DFT results

HSE06 predicts that RbMgVI6 in C2 has a theoretical band gap of 1.89 eV.
HSE06 predicts that Al4CON2 in I-42m has a theoretical band gap of 3.02 eV.
HSE06 gives La2ZrS5 in Pnma a theoretical band gap of 1.87 eV.
HSE06 predicts that UGeCl6 in R-3 has a theoretical band gap of 2.42 eV.